Co-for-Si substitution at the (112)[1$\bar{1}$0] symmetric tilt grain boundary in WSi$_2$ with the C11b structure, substituting on the most compressed Si site, one solute atom per 0.82 nm²; DFT (r2SCAN) (remark: not checked against measurements); energy of the segregated solute minus that of the solute on a substitutional site in bulk WSi$_2$ -0.31 eV